DFT results

- Ti2RhPdCu2Al2 [P-4m2]: DFT (r2SCAN) interband ε2 (3 eV) 13, interband ε2 (5 eV) 11